1. tetragonal Hf4Fe4Si7 (No. 139): DFT (r2SCAN) mean Bader charge (Hf) 1.43 e, mean Bader charge (Fe) -0.31 e, mean Bader charge (Si) -0.64 e
2. orthorhombic ScCu6Au6 (No. 71): DFT (r2SCAN) mean Bader charge (Sc) 1.77 e, mean Bader charge (Cu) 0.22 e, mean Bader charge (Au) -0.51 e
3. rhombohedral K2YGaCl6 (No. 146): r2SCAN+rVV10 mean Bader charge (K) 0.88 e, mean Bader charge (Y) 2.17 e, mean Bader charge (Ga) 0.77 e, mean Bader charge (Cl) -0.78 e
4. cubic Sc4Ru7As6 (No. 229): DFT (r2SCAN) mean Bader charge (Sc) 1.65 e, mean Bader charge (Ru) -0.41 e, mean Bader charge (As) -0.62 e
5. tetragonal Hf3Pt12In (No. 123): DFT (r2SCAN) mean Bader charge (Hf) 2.00 e, mean Bader charge (Pt) -0.59 e, mean Bader charge (In) 1.10 e
6. braggite (PdPt3S4): DFT (r2SCAN) mean Bader charge (Pd) 0.40 e, mean Bader charge (Pt) 0.30 e, mean Bader charge (S) -0.33 e
7. PbLuAuS3 (Cmcm): DFT (r2SCAN) mean Bader charge (Pb) 1.10 e, mean Bader charge (Lu) 2.02 e, mean Bader charge (Au) 0.02 e, mean Bader charge (S) -1.05 e
8. triclinic C8H9N3O (No. 2): r2SCAN+rVV10 mean Bader charge (C) 0.54 e, mean Bader charge (H) 0.08 e, mean Bader charge (O) -1.25 e, mean Bader charge (N) -1.27 e
9. tetragonal SrPd4Au8 (No. 139): DFT (r2SCAN) mean Bader charge (Sr) 1.50 e, mean Bader charge (Pd) -0.03 e, mean Bader charge (Au) -0.17 e
10. Ho5Au2Bi (I4/mcm): DFT (r2SCAN) mean Bader charge (Ho) 1.34 e, mean Bader charge (Au) -2.31 e, mean Bader charge (Bi) -1.96 e
11. Li2Ta2O3F6 (P3121): DFT (r2SCAN) mean Bader charge (Li) 0.92 e, mean Bader charge (Ta) 3.18 e, mean Bader charge (O) -1.18 e, mean Bader charge (F) -0.78 e
12. rhombohedral Mg3Ni3PdO8 (No. 166): r2SCAN+U mean Bader charge (Mg) 1.75 e, mean Bader charge (Ni) 1.30 e, mean Bader charge (Pd) 1.38 e, mean Bader charge (O) -1.32 e
13. monoclinic TlCu2BrCl2 (No. 11): r2SCAN+rVV10 mean Bader charge (Tl) 0.76 e, mean Bader charge (Cu) 0.53 e, mean Bader charge (Br) -0.50 e, mean Bader charge (Cl) -0.66 e
14. orthorhombic CuAuZn5 (No. 74): DFT (r2SCAN) mean Bader charge (Cu) -0.20 e, mean Bader charge (Au) -0.78 e, mean Bader charge (Zn) 0.20 e
15. trigonal CaY3Pt8 (No. 156): DFT (r2SCAN) mean Bader charge (Ca) 1.38 e, mean Bader charge (Y) 1.78 e, mean Bader charge (Pt) -0.84 e
16. cubic W2Cu3Ga8 (No. 220): DFT (r2SCAN) mean Bader charge (W) 0.06 e, mean Bader charge (Cu) -0.26 e, mean Bader charge (Ga) 0.08 e
17. hexagonal aurous cyanide (AuCN) (No. 183): r2SCAN+rVV10 mean Bader charge (Au) 0.43 e, mean Bader charge (C) 0.97 e, mean Bader charge (N) -1.40 e
18. monoclinic Rb2SnSeS2 (No. 12): r2SCAN+rVV10 mean Bader charge (Rb) 0.83 e, mean Bader charge (Sn) 1.46 e, mean Bader charge (Se) -0.99 e, mean Bader charge (S) -1.06 e
19. CaPd14Bi (P4/mmm): DFT (r2SCAN) mean Bader charge (Ca) 1.32 e, mean Bader charge (Pd) -0.14 e, mean Bader charge (Bi) 0.69 e
20. CsUOBr4 (C2/m): r2SCAN+rVV10 mean Bader charge (Cs) 0.84 e, mean Bader charge (U) 2.54 e, mean Bader charge (O) -1.09 e, mean Bader charge (Br) -0.57 e
21. monoclinic elemental selenium (Se) (No. 9): r2SCAN+rVV10 mean Bader charge (Se) 0.00 e
22. monoclinic Zn4MnO5 (No. 8): r2SCAN+U mean Bader charge (Zn) 1.28 e, mean Bader charge (Mn) 1.44 e, mean Bader charge (O) -1.31 e
23. orthorhombic Cs2LiInAs2 (No. 72): r2SCAN+rVV10 mean Bader charge (Cs) 0.69 e, mean Bader charge (Li) 0.88 e, mean Bader charge (In) 0.65 e, mean Bader charge (As) -1.45 e
24. monoclinic Ga2TeSeS (No. 9): r2SCAN+rVV10 mean Bader charge (Ga) 1.00 e, mean Bader charge (Te) -0.40 e, mean Bader charge (Se) -0.74 e, mean Bader charge (S) -0.87 e